Calculated properties

crystal; symmetry; functional; magnetic moment [μB per atom]
InAlBi2; I-42d; PBEsol; 0.00